compound, symmetry, functional, ion-clamped dielectric constant, real part of the refractive index, linear birefringence, R (below Eg), αe [Å³ per formula unit]
triclinic MnH10C8O12, P-1, HSE06, 2.85, 1.69, 0.406, 0.065, 26.0